We ran DFT (r2SCAN) on the (101) Ba5 Bi2 O2 surface in Ima2 and found that its surface energy per unit area is 0.50 J m-2.
We ran DFT (r2SCAN) on the (032) Ge1 Na2 O4 Zn1 surface in Pc (remark: may be polar) and found that its surface energy per unit area is 0.77 J m-2.
We ran DFT (r2SCAN) on the (100) Ba1 Cu1 Sn2 surface in Cmcm and found that its surface energy per unit area is 0.69 J m-2.
We ran DFT (r2SCAN) on the (01-12) delafossite AgScO<sub>2</sub> surface and found that its surface energy per unit area is 0.85 J m-2.
We ran DFT (r2SCAN) on the (10-14) Ge5 Mn12 surface in R32 and found that its surface energy per unit area is 1.36 J m-2.
We ran DFT (r2SCAN) on the (100) Sc1 Sr1 Te4 Y1 surface in Pnma and found that its surface energy per unit area is 0.37 J m-2.
When the (20-21) Al3 Ru1 Sc2 surface in P6<sub>3</sub>/mmc is calculated with DFT (r2SCAN), the surface energy per unit area is 1.73 J m-2.
When the (100) surface of Li2SiS3 in Cmc21 is calculated with DFT (r2SCAN), the surface energy per unit area is 0.28 J m-2.
We ran DFT (r2SCAN) on the (110) thortveitite-type indium germanate surface in C2/m and found that its surface energy per unit area is 0.97 J m-2.
When the (001) stannite-type Cu<sub>2</sub>ZnSiTe<sub>4</sub> surface is calculated with DFT (r2SCAN) (remark: may be polar), the surface energy per unit area is 0.91 J m-2.
We ran DFT (r2SCAN) on the (011) Ag2 As1 Rb1 S4 surface in I222 and found that its surface energy per unit area is 0.21 J m-2.
We ran r²SCAN+rVV10 on the (22-43) surface of CsBeCl3 in R3m and found that its surface energy per unit area is 0.23 J m-2.
When the (11-26) Co8 Nb1 Zr3 surface in R3m is calculated with DFT (r2SCAN), the surface energy per unit area is 2.38 J m-2.
We ran DFT (r2SCAN) on the (110) surface of Hf2TiO6 in Pbcn and found that its surface energy per unit area is 1.40 J m-2.
We ran DFT (r2SCAN) on the (10-11) Ba3 N2 O12 Si6 surface in P-3 and found that its surface energy per unit area is 1.16 J m-2.
When the (102) Mg1 P4 Si2 Zn1 surface in I-4 is calculated with r²SCAN+rVV10, the surface energy per unit area is 1.07 J m-2.